Compound  Symmetry  Case  Functional  Calculated band gap [eV]
Ag2HgGeS4  I-42m, #121  biaxially strained by -3% in the (001) plane, cell otherwise fixed  HSE06 hybrid DFT  1.43
Ga3AlN2Sb2  P3m1  -  MN12-SX  0.00
Ca2AuSi  Fm-3m  -  HSE06 hybrid DFT  0.00
ZrOSe  P4/nmm, #129  -  MN15  2.96
ilmenite-type LiAsO3  -  -  DD-RSH-CAM  7.71
Mg2Zn3Te5  I4/mmm, #139  -  HSE06 hybrid DFT  0.00
AlB3Sb2As2  Cm, #8  -  AK13  0.32
Na2Mg2AsSb  P4mm, #99  -  WC  0.72